formula; symmetry; system; functional; remark; result
a-GaZnO (Ga:Zn = 1:1); -; "O atom (bonded to 3 Ga and 1 Zn; to 2 Ga and 1 Zn without the defect; 3.28 Å from the defect) at an O vacancy (charge 0; the missing O was bonded to 2 Ga and 1 Zn; nearest metals Ga at 1.5 Å, Ga at 1.7 Å, Ga at 3.5 Å, Ga at 3.6 Å and Zn at 3.6 Å)"; LAK on r2SCAN geometries; "such values missed their lab check; a learned potential made the glass; includes a lasting rearrangement of the glass"; ¹⁷O C_Q -1.24 MHz
unsupported (101) nanosheet comprising 5 cationic layers of t-HfO2 (P42/nmc); -; Miller indices referred to a 3.6 × 3.6 × 5.2 Å cell, 5 H2O adsorbed per 45 Å² surface cell on each side; r2SCAN+rVV10; "not checked against measurements; it may have no barrier to the lower form; some molecules are loosely bound and turn easily; sensitive to the arrangement of H; only metastable; the k-mesh can miss a band edge"; Eea relative to the bulk conduction-band edge (mean of both sides) 0.45 eV
trisilylamine adsorbed on bare β-Si3N4(0001); -; coverage 0.67 per nm², reacted: split into Si3NH6 (on N and Si) and 3 × H (on Si), 3 Si-H bonds opened; r2SCAN+rVV10; "not checked against measurements; the surface is metastable, as it has a lower form; other products may be lower"; adsorption energy of the reacted state relative to the gas-phase molecule (negative if exothermic) -8.39 eV
uncovered (110) face of molybdenum; -; Ti atom (bonded to 4 O, and to 2 Mo of the surface) of intact adsorbed Ti(OMe)4, surface coverage 0.89 nm⁻²; PBEsol ΔSCF on r2SCAN+rVV10 geometries; "its lab check passed, but had no case like this; its calibration, in a metal, may not carry over; less sure for a transition metal in a compound"; EB(Ti 2p3/2) (EF = 0, calibrated to one experimental line) 454.56 eV
a 4-layer stack of GaSe in AbbA CaaC AccA CaaC stacking; -; sites lettered from the bottom, anions in capitals; r2SCAN+rVV10; -; "interlayer spacing between layers 1 and 2 from the bottom (nearest atomic planes) 3.302 Å; interlayer spacing between layers 2 and 3 from the bottom (nearest atomic planes) 3.322 Å; interlayer spacing between layers 3 and 4 from the bottom (nearest atomic planes) 3.322 Å"
hydroxylated wurtzite ZnO(0001), with 5.6 bridging OH per nm²; -; "surface Zn atom (bonded to 4 O, and to O of the adsorbate; 1.1 Å below the adsorbate-free surface's top heavy atom) beside the adsorbed product of the step OH* + H2O2 → OOH* + H2O, coverage 0.92 per nm²"; r2SCAN ΔSCF on r2SCAN+rVV10 geometries; "the slab has an unscreened polarization field; the slab's own field lowers the top's lines by roughly 0.2 eV against the substrate's; its calibration, in a metal, may not carry over; the product may have lower forms"; EB(Zn 2p3/2) (adsorbate-free surface E_vac = 0, calibrated to one experimental line) 1024.35 eV
TiI4* → TiI3* + I* step on Al-terminated Al3Ti(110) at a C2H5 precoverage of 5.7 nm⁻²; -; surface cell area 1.4 nm²; RPBE//rev-vdW-DF2; "the saddle has no imaginary mode on a rigid slab; the program warned about an electronic state; the layer rearranges into a higher form than its reference, and a lower one may exist"; apparent activation energy relative to the gas-phase reactant 2.26 eV
Mg-doped t-HfO2 (P42/nmc) with 3.12% cation substitution, 1.56% charge-compensating and 1.56% uncompensated O vacancies per O site; -; relaxed lattice parameters and positions (zero stress), one Hf31MgO62 SQS, no configurational averaging; DFT-r2SCAN; "not checked against measurements; the tetragonal cell is distorted, and is tetragonal only on average; the atoms moved further after the cell was relaxed, which leaves some stress"; "shortest cell edge in the pseudocubic setting 5.060 Å; intermediate pseudo-cubic cell parameter 5.060 Å; longest cell edge in the pseudocubic setting 5.180 Å"
α-quartz SiO2(0001), geminal silanol density 9.7 nm⁻²; -; "band of the O-H stretch of hydrogen-bonded OH bonded to Si (the lower in wavenumber of 2 such; 2 modes per cell) at the reacting site before the step O-H* + SiMe3(NMe2) → O-SiMe3* + HNMe2, cell area 1.4 nm²"; rev-vdW-DF2; not checked against measurements; infrared intensity per cell for polarization perpendicular to the surface 11 km/mol
amorphous In-Zn oxide (In:Zn = 5:1); -; In atom (bonded to 5 O at 2.06 to 2.21 Å) (the higher in coupling of 2 such), defect-free, quenched sample 5; r2SCAN with semicore states; "such values missed their lab check, which had only other elements; a learned potential made the glass"; ¹¹⁵In C_Q 252 MHz
gas-phase formation of Si(NHNH2)(OCH3)3 and CH3OH from Si(OCH3)4 and N2H4 by protonolysis; -; -; transition-state theory with Eckart tunneling on PW6B95-D3(BJ)//ωB97X-D3(BJ); the same calculation in ωB97M-V missed its lab check on rates; "common logarithm of the high-pressure limiting rate coefficient in cm³ molecule⁻¹ s⁻¹ at 100 °C -30.3; common logarithm of the high-pressure limiting rate coefficient in cm³ molecule⁻¹ s⁻¹ at 200 °C -27.1; common logarithm of the high-pressure limiting rate coefficient in cm³ molecule⁻¹ s⁻¹ at 300 °C -24.9; common logarithm of the high-pressure limiting rate coefficient in cm³ molecule⁻¹ s⁻¹ at 400 °C -23.3"
Ni(CO)4 at Ni-terminated Ni2Si(100) (δ phase, b < a < c axis convention) precovered by 3.8 CO per nm²; -; surface cell area 1.05 nm²; rev-vdW-DF2; "the layer rearranges into a higher form than its reference, and a lower one may exist; it may split as it lands"; "shortest adsorbate-surface Ni-Ni bond length 2.52 Å; minimum adsorbate–surface C–Ni distance 1.83 Å; maximum Ni-C bond length within the adsorbate 2.04 Å; maximum C-O bond length within the adsorbate 1.17 Å"
abstraction (PhEt)Ru(C4H6) + F → Ru(cyclo[C(CHCH3)CHCHCHCHCH])(CH2CHCHCH2) + HF in the gas phase; -; PhEt: ethylbenzene; PBE0-D3(BJ)//ωB97X-D3(BJ); the same calculation in ωB97M-V missed its lab check on transition metals' reaction enthalpies; molar reaction enthalpy ΔrH at T = 298 K -191.0 kJ mol⁻¹
a free-standing (011) film of 8 cation layers cut from non-polar orthorhombic (Pbcn) Hf0.5Zr0.5O2; -; indexed on a 4.9 × 5.7 × 5.2 Å cell, Hf and Zr in alternate planes, with 2 H2O taken up on each face per 38 Å² cell; PBEsol on r2SCAN+rVV10 geometries; not checked against measurements; E_rel of the parent crystal (reference: bulk monoclinic P21/c) 146.2 meV per cation
amorphous In-Ga-Zn oxide (In:Ga:Zn = 1:4:1); -; "Ga atom (with a share of the trapped electrons; neighbours O at 1.89, 1.90 and 1.93 Å; nearest metal In at 2.76 Å; 2.39 Å from the defect) at interstitial H (charge -1; as a hydroxyl; nearest metals Ga at 2.4 Å, Zn at 2.4 Å, Ga at 2.5 Å, Ga at 2.5 Å and In at 2.8 Å)"; LAK ΔSCF on r2SCAN geometries; "not checked against measurements; a learned potential made the glass; metals trap two of the electrons, and in HSE06 such forms are almost never as stable as charge +1; without the cell's charged background, about 0.2 eV higher per unit of positive charge"; Ga 2p core-level binding energy shift relative to the Ga average in the defect-free film -0.35 eV
surface reaction SiH3Cl(ads) → SiH3(ads) + Cl(ads) on Ni/Si-terminated NiSi(111) initially covered with PF3 at 2.6 per nm²; -; surface cell area 1.16 nm²; RPBE//rev-vdW-DF2; "not checked against measurements; an adsorbed state may be short-lived"; reaction energy for separately adsorbed reactants and products -1.28 eV
short-circuited MoN(0001)/Hf0.5Zr0.5O2(001)/MoN(0001) capacitor with a polar Pca2_1 film and Mo-terminated electrodes; -; ferroelectric: ordered alloy, 8 cation layers, single domain, electrodes: NiAs-type MoN strained to the ferroelectric, interfaces: abrupt, polarization reference: cubic fluorite; r2SCAN+rVV10; "not checked against measurements; the electrode is strained by up to 8.1%"; out-of-plane electric field in the film (negative when opposite to the polarization) 5.4 MV/cm
AlN(10-10) with NH2 and H coadsorbed one per site on all first-layer Al and N atoms respectively; -; "band of the wag of NH2 bonded to Al (mixed with the torsion of NH2 bonded to Al; 5 modes per cell) at the reacting site before the step N-H* + HfCl4 → N-HfCl3* + HCl, cell area 0.9 nm²"; DFT-PBEsol; "not checked against measurements; rough, from few k-points"; infrared intensity per cell, sum of the two in-plane polarizations 99 km/mol
zinc-blende ZnS; -; palladium substituting for zinc (Pd_Zn); DFT-HSE06; -; max. stable charge state q 1 e
2H-MoS2; P63/mmc; Re on Mo's site, 2H polytype, at the measured lattice, charge +1, atom: Mo with 6 S at 2.40 Å, 3.2 Å from the defect; PBEsol ΔSCF on r2SCAN geometries; such values missed their lab check, which had only other elements; Mo 3d core-level binding energy shift from the defect-free crystal 0.46 eV
β-Ga2O3; C2/m; S on O's site next to a vacancy of O, on the O site with 3 Ga neighbours at a mean 1.91 Å and the O site with 3 Ga neighbours at a mean 1.87 Å, net spin 1 μB at charge +1 and 0 μB at charge 0, in a metastable form at charge +1; DFT-HSE06; "one charge is never the lowest (negative U); such energies were too low in their lab check"; "vertical emission energy for recombination of a conduction band electron with the defect in charge state +1 0.98 eV; vertical photoionization energy for electron emission from charge state 0 3.32 eV"
CH3O* on Ru(10-15) at an acac precoverage of 1.8 nm⁻²; -; 1.69 nm² cell, acac: acetylacetonate; optB88-vdW//rev-vdW-DF2; the same calculation in rev-vdW-DF2 missed its lab check on clean surfaces; energy of formation from CH4(g), H2O(g) and H2(g) -0.28 eV
TaB2; P6/mmm; In migration by the interstitial mechanism; RPBE on r2SCAN geometries; not checked against measurements; "migration barrier within the (001) plane 2.10 eV; upper bound on the migration barrier for three-dimensional diffusion 5.01 eV; solution energy at the highest saddle point, relative to bulk In 14.36 eV; relative energy of the true interstitial configuration, referenced to the most stable configuration with the atom on a host site 0.39 eV; direct interstitial hopping barrier (no intermediate substitutional configuration) 4.60 eV"
an O vacancy near the interface of amorphous HfO2 on monolayer MoS2; -; 5.0 Å into the amorphous HfO2 from interface 2, at a site bonded to 3 Hf; HSE06+D3(BJ); "one site in one model; one charge is only metastable; this method missed its lab check"; "Franck–Condon level for the 0 → +1 charge change, measured up from the VBM of monolayer MoS2 1.80 eV; Franck-Condon shift in the final state of the 0 → +1 charge transition 0.99 eV; 1D configuration coordinate offset ΔQ, charge states +1/0 4.3 amu^½ Å"